Computed values

Al1 B1 Cu2 S4 (I-4, no. 82)
functional: HSE06 hybrid DFT
calculated minimum direct band gap: 3.00 eV